Computed values

When YNi4Zn8 (#139) is calculated with r2SCAN, the field gradient Vzz (Y) is 6.51 ×10²¹ V/m², the field gradient's asymmetry (Y) is 0.00, the field gradient Vzz (Ni) is -2.79 ×10²¹ V/m², the field gradient's asymmetry (Ni) is 0.23, the quadrupole coupling size (Ni) is 10.9 MHz and the highest NQR line (Ni) is 5.51 MHz.
When C14H9LaN2O10 (P-1) is calculated with r²SCAN+rVV10, the nearest neighbours (H–O) is 0.97 Å, the nearest neighbours (H–C) is 1.08 Å, the nearest neighbours (C–O) is 1.23 Å, the nearest neighbours (N–C) is 1.33 Å, the nearest neighbours (C–C) is 1.39 Å and the nearest neighbours (La–O) is 2.46 Å.
We ran r2SCAN on MoCrCoIr (#47) and found that its electrons per atom (filled shells, Mo 4d) is 5.3, its band centre from the Fermi level (filled shells, Mo 4d) is -2.92 eV, its electrons per atom (filled shells, Cr 3d) is 5.0, its band centre from the Fermi level (filled shells, Cr 3d) is -2.07 eV, its electrons per atom (filled shells, Co 3d) is 7.7 and its band centre from the Fermi level (filled shells, Co 3d) is -2.21 eV.
We ran r2SCAN on Ca3Pd2Sb2 (Pbcm) and found that its resistivity times mean free path along worst axis is 182 ×10⁻¹⁶ Ω m².
When Sc12HfIn3 (#123) is calculated with r2SCAN, the states at Fermi level with spin-orbit coupling is 0.72 per eV per atom.
When BaCuF6 (#2) is calculated with r2SCAN, the quadrupole coupling size (Cu) is 73.1 MHz and the highest NQR line (Cu) is 36.6 MHz.
We ran r²SCAN+rVV10 on Sr2ScAlTe5 (#36) and found that its band centre from the valence band top (filled shells, Te 5p) is -1.98 eV.
We ran r2SCAN on YRhIn (#62) and found that its plasma frequency is 3.59 eV, its rms Fermi velocity is 4.51 ×10⁵ m/s, its resistivity times mean free path is 18.1 ×10⁻¹⁶ Ω m², its lowest plasma frequency is 2.23 eV, its highest plasma frequency is 4.59 eV and its resistivity times mean free path along best axis is 11.1 ×10⁻¹⁶ Ω m².